Computed values

When cesium fluoroborate (CsBF4) (space group I-42m, no. 121) is calculated with HSE, the theoretical least direct gap is 9.56 eV.
We ran r2SCAN+D4 on TaAgSe3 (space group Cmcm, no. 63) (remark: the crystal is unstable) and found that its energy to give off solid Se is -0.02 eV per atom.